Simulation summary

We ran HSE06 on r²SCAN+rVV10 geometries on Pca2₁ ZrO2 with 6.25% Y on cation sites and 3.12% Cl on anion sites (stress-free, one quasi-random Zr30Y2O62Cl2 cell, uniform polarization reversal through the tetragonal structure) (remark: not checked against measurements) and found that its polarization switching barrier is 65.4 meV per formula unit. When magnesium-doped wurtzite ZnS (4.17% of cation sites) (stress-free, one quasi-random Zn46Mg2S48 cell, lowest unconstrained path found for polarization reversal in 48 formula units) is calculated with HSE06 on r²SCAN+rVV10 geometries (remark: not checked against measurements), the polarization switching barrier is 70.2 meV per formula unit. When wurtzite-type GaN with strontium substituted on 12.5% and tin on 12.5% of the cation sites (stress-free, one quasi-random Ga36Sr6Sn6N48 cell, uniform polarization reversal through the layered hexagonal structure) is calculated with r2SCAN meta-GGA (remark: not checked against measurements), the polarization switching barrier is 389.0 meV per formula unit, the ΔE between final and initial polarization states, E_final − E_initial, with dopants kept on their original sites is -5.8 meV per formula unit and the half the switched polarization along c is 120.1 μC/cm². When wurtzite-type AlN with beryllium substituted on 16.7% and tin on 16.7% of the cation sites (stress-free, one quasi-random Al32Be8Sn8N48 cell, lowest unconstrained path found for polarization reversal in 48 formula units) is calculated with DFT-LDA (remark: not checked against measurements), the polarization switching barrier is 75.9 meV per formula unit. When wurtzite-type GaN with calcium substituted on 16.7% and zirconium on 16.7% of the cation sites ((0001) film at +2% biaxial strain, one quasi-random Ga32Ca8Zr8N48 cell, uniform polarization reversal through the layered hexagonal structure) is calculated with r²SCAN+rVV10 (remark: not checked against measurements), the polarization switching barrier is 244.1 meV per formula unit, the ΔE between final and initial polarization states, E_final − E_initial, with dopants kept on their original sites is -3.6 meV per formula unit and the half the switched polarization along c is 102.7 μC/cm². We ran HSE06 on r²SCAN+rVV10 geometries on polar orthorhombic Hf0.5Zr0.5O2 (Pca2₁) with C on 3.12% of anion sites, charge-compensated by vacancies on 3.12% of O sites (stress-free, one quasi-random Hf16Zr16C2O60 cell, lowest unconstrained path found for polarization reversal in 32 formula units) (remark: not checked against measurements) and found that its polarization switching barrier is 42.9 meV per formula unit. We ran DFT-LDA on wurtzite-type AlN with strontium substituted on 8.33% and tin on 8.33% of the cation sites (stress-free, one quasi-random Al40Sr4Sn4N48 cell, uniform polarization reversal through the layered hexagonal structure) (remark: not checked against measurements) and found that its polarization switching barrier is 265.7 meV per formula unit, its ΔE between final and initial polarization states, E_final − E_initial, with dopants kept on their original sites is 11.0 meV per formula unit and its half the switched polarization along c is 127.9 μC/cm². We ran GGA-PBEsol on polar orthorhombic (Pca21) HfO2 with Gd on 12.5% of the cation sites and compensating vacancies on 3.12% of the O sites ((111) film at +2% biaxial strain, one quasi-random Hf28Gd4O62 cell, uniform polarization reversal with oxygen crossing the cation planes, through Pbcm) (remark: not checked against measurements) and found that its polarization switching barrier is 185.6 meV per formula unit, its ΔE between final and initial polarization states, E_final − E_initial, with dopants kept on their original sites is 21.4 meV per formula unit and its half the switched polarization along c is 72.3 μC/cm². When N/H anion-codoped Pca21 HfO2, N on 3.12% and H on 3.12% of the anion sublattice (stress-free, Hf32O60N2H2 cell, lowest unconstrained path found for polarization reversal in 32 formula units) is calculated with HSE06 on r²SCAN+rVV10 geometries (remark: not checked against measurements), the polarization switching barrier is 67.7 meV per formula unit. We ran GGA-PBEsol on calcium-doped Hf0.75Zr0.25O2 in the polar Pca2_1 phase, Ca on 6.25% of cation sites with compensating V_O on 3.12% of O sites (stress-free, one quasi-random Hf23Zr7Ca2O62 cell, uniform polarization reversal through the tetragonal structure) (remark: not checked against measurements; the tetragonal structure is distorted) and found that its polarization switching barrier is 48.7 meV per formula unit, its ΔE between final and initial polarization states, E_final − E_initial, with dopants kept on their original sites is 36.1 meV per formula unit and its half the switched polarization along c is 45.2 μC/cm². We ran HSE06 on r²SCAN+rVV10 geometries on polar orthorhombic (Pca21) HfO2 with Mg on 6.25% of the cation sites and Mo on 6.25% of the cation sites (stress-free, one quasi-random Hf28Mg2Mo2O64 cell, lowest unconstrained path found for polarization reversal in 32 formula units) (remark: not checked against measurements; the saddle is unconfirmed) and found that its polarization switching barrier is 26.7 meV per formula unit. When polar orthorhombic ZrO2 whose cation sites are 6.25% La and 6.25% Sc, with 3.12% of the O sites vacant to compensate (stress-free, one quasi-random Zr28La2Sc2O62 cell, uniform polarization reversal with oxygen crossing the cation planes, through Pbcm) is calculated with HSE06 on r²SCAN+rVV10 geometries (remark: not checked against measurements; a more distorted form of the stress-free polar phase is lower), the polarization switching barrier is 152.4 meV per formula unit. We ran DFT-LDA on wurtzite AlN with Zn on 4.17% of the cation sites and O on 4.17% of the anion sites (stress-free, one quasi-random Al46Zn2N46O2 cell, uniform polarization reversal through the layered hexagonal structure) (remark: not checked against measurements) and found that its polarization switching barrier is 193.7 meV per formula unit and its ΔE between final and initial polarization states, E_final − E_initial, with dopants kept on their original sites is -0.7 meV per formula unit. When lanthanum-doped HfO2 in the polar Pca2_1 phase, La on 6.25% of cation sites with compensating V_O on 1.56% of O sites ((001) film at -1% biaxial strain, one quasi-random Hf30La2O63 cell, uniform polarization reversal with the polar and spacer layers swapping roles) is calculated with r²SCAN+rVV10 (remark: not checked against measurements), the polarization switching barrier is 78.3 meV per formula unit, the ΔE between final and initial polarization states, E_final − E_initial, with dopants kept on their original sites is 37.2 meV per formula unit and the half the switched polarization along c is 51.9 μC/cm². We ran DFT-LDA on wurtzite Al0.75Sc0.25N with Ca on 8.33% of the cation sites and Zr on 8.33% of the cation sites (stress-free, one quasi-random Al28Sc12Zr4Ca4N48 cell, uniform polarization reversal through the layered hexagonal structure) (remark: not checked against measurements) and found that its polarization switching barrier is 41.9 meV per formula unit, its ΔE between final and initial polarization states, E_final − E_initial, with dopants kept on their original sites is 7.9 meV per formula unit and its half the switched polarization along c is 97.4 μC/cm². When wurtzite-type GaN with zinc substituted on 4.17% and tin on 4.17% of the cation sites (stress-free, one quasi-random Ga44Zn2Sn2N48 cell, lowest unconstrained path found for polarization reversal in 48 formula units) is calculated with r²SCAN+rVV10 (remark: not checked against measurements), the polarization switching barrier is 115.2 meV per formula unit. When wurtzite-type GaN with zinc substituted on 16.7% and zirconium on 16.7% of the cation sites ((0001) film at 0% biaxial strain, one quasi-random Ga32Zn8Zr8N48 cell, lowest unconstrained path found for polarization reversal in 48 formula units) is calculated with r2SCAN meta-GGA (remark: not checked against measurements), the polarization switching barrier is 83.9 meV per formula unit. We ran HSE06 on r²SCAN+rVV10 geometries on wurtzite Zn0.67Mg0.33O with Ce on 4.17% of the cation sites and compensating vacancies on 4.17% of the cation sites (stress-free, one quasi-random Zn28Mg16Ce2O48 cell, uniform polarization reversal through the layered hexagonal structure) (remark: not checked against measurements) and found that its polarization switching barrier is 50.6 meV per formula unit. When wurtzite ZnO with Li on 8.33% of the cation sites and Al on 8.33% of the cation sites (stress-free, one quasi-random Zn40Li4Al4O48 cell, uniform polarization reversal through the layered hexagonal structure) is calculated with DFT-LDA (remark: not checked against measurements), the polarization switching barrier is 75.2 meV per formula unit, the ΔE between final and initial polarization states, E_final − E_initial, with dopants kept on their original sites is -0.2 meV per formula unit and the half the switched polarization along c is 87.8 μC/cm². When wurtzite-type AlN with zinc substituted on 12.5% and tin on 12.5% of the cation sites (stress-free, one quasi-random Al36Zn6Sn6N48 cell, lowest unconstrained path found for polarization reversal in 48 formula units) is calculated with HSE06 on r²SCAN+rVV10 geometries (remark: not checked against measurements), the polarization switching barrier is 83.3 meV per formula unit. When Zr-doped wurtzite AlN with Zr on 6.25% of cation sites and charge-compensating vacancies on 2.08% of cation sites ((0001) film at +1% biaxial strain, one quasi-random Al44Zr3N48 cell, uniform polarization reversal through the layered hexagonal structure) is calculated with HSE06 on r²SCAN+rVV10 geometries (remark: not checked against measurements), the polarization switching barrier is 259.8 meV per formula unit. We ran GGA-PBEsol on polar orthorhombic (Pca21) ZrO2 with Mg on 3.12% of the cation sites and Mo on 3.12% of the cation sites (stress-free, one quasi-random Zr30MgMoO64 cell, lowest unconstrained path found for polarization reversal in 32 formula units) (remark: not checked against measurements) and found that its polarization switching barrier is 21.7 meV per formula unit. When Pca2₁ Hf0.5Zr0.5O2 with 3.12% Sc on cation sites and 1.56% F on anion sites (stress-free, one quasi-random Zr16Hf15ScO63F cell, lowest unconstrained path found for polarization reversal in 32 formula units) is calculated with r²SCAN+rVV10 (remark: not checked against measurements), the polarization switching barrier is 55.2 meV per formula unit. We ran DFT-LDA on lanthanum-doped Hf0.5Zr0.5O2 in the polar Pca2_1 phase, La on 12.5% of cation sites with compensating V_O on 3.12% of O sites ((111) film at 0% biaxial strain, one quasi-random Hf14Zr14La4O62 cell, uniform polarization reversal with oxygen crossing the cation planes, through Pbcm) (remark: not checked against measurements; includes an atom's hop to another site) and found that its polarization switching barrier is 180.7 meV per formula unit, its ΔE between final and initial polarization states, E_final − E_initial, with dopants kept on their original sites is 54.4 meV per formula unit and its half the switched polarization along c is 75.2 μC/cm². When polar orthorhombic (Pca21) ZrO2 with Mg on 6.25% of the cation sites and Ta on 12.5% of the cation sites (stress-free, one quasi-random Zr26Ta4Mg2O64 cell, uniform polarization reversal through the tetragonal structure) is calculated with r2SCAN meta-GGA (remark: not checked against measurements), the polarization switching barrier is 35.4 meV per formula unit, the ΔE between final and initial polarization states, E_final − E_initial, with dopants kept on their original sites is -7.5 meV per formula unit and the half the switched polarization along c is 48.9 μC/cm². When erbium-doped Hf0.5Zr0.5O2 in the polar Pca2_1 phase, Er on 6.25% of cation sites with compensating V_O on 1.56% of O sites ((111) film at -2% biaxial strain, one quasi-random Hf15Zr15Er2O63 cell, uniform polarization reversal with oxygen crossing the cation planes, through Pbcm) is calculated with GGA-PBEsol (remark: not checked against measurements), the polarization switching barrier is 137.4 meV per formula unit, the ΔE between final and initial polarization states, E_final − E_initial, with dopants kept on their original sites is 9.2 meV per formula unit and the half the switched polarization along c is 65.4 μC/cm². We ran DFT-LDA on polar orthorhombic (Pca21) HfO2 with Y on 6.25% of the cation sites and Mo on 3.12% of the cation sites (stress-free, one quasi-random Hf29Y2MoO64 cell, uniform polarization reversal with the polar and spacer layers swapping roles) (remark: not checked against measurements; another path to the same state is lower) and found that its polarization switching barrier is 125.9 meV per formula unit. We ran r2SCAN meta-GGA on wurtzite ZnO with Ca on 8.33% of the cation sites ((0001) film at -2% biaxial strain, one quasi-random Zn44Ca4O48 cell, lowest unconstrained path found for polarization reversal in 48 formula units) (remark: not checked against measurements) and found that its polarization switching barrier is 58.1 meV per formula unit. When polar orthorhombic (Pca21) Hf0.5Zr0.5O2 with Ca on 3.12% of the cation sites and Ta on 6.25% of the cation sites (stress-free, one quasi-random Zr15Hf14Ta2CaO64 cell, uniform polarization reversal with oxygen crossing the cation planes, through Pbcm) is calculated with r2SCAN meta-GGA (remark: not checked against measurements), the polarization switching barrier is 156.6 meV per formula unit, the ΔE between final and initial polarization states, E_final − E_initial, with dopants kept on their original sites is -0.7 meV per formula unit and the half the switched polarization along c is 68.5 μC/cm². We ran HSE06 on r²SCAN+rVV10 geometries on polar orthorhombic (Pca21) Hf0.5Zr0.5O2 with La on 6.25% of the cation sites and Cl on 3.12% of the anion sites (stress-free, one quasi-random Hf15Zr15La2O62Cl2 cell, uniform polarization reversal with oxygen crossing the cation planes, through Pbcm) (remark: not checked against measurements) and found that its polarization switching barrier is 126.6 meV per formula unit. When polar orthorhombic Hf0.5Zr0.5O2 (Pca2₁) with N on 3.12% of anion sites, charge-compensated by vacancies on 1.56% of O sites ((111) film at +2% biaxial strain, one quasi-random Hf16Zr16O61N2 cell, lowest unconstrained path found for polarization reversal in 32 formula units) is calculated with r2SCAN meta-GGA (remark: not checked against measurements), the polarization switching barrier is 29.5 meV per formula unit. We ran HSE06 on r²SCAN+rVV10 geometries on polar orthorhombic (Pca21) Hf0.5Zr0.5O2 with Al on 3.12% of the cation sites and P on 3.12% of the cation sites (stress-free, one quasi-random Hf15Zr15AlPO64 cell, uniform polarization reversal with oxygen crossing the cation planes, through Pbcm) (remark: not checked against measurements) and found that its polarization switching barrier is 188.1 meV per formula unit.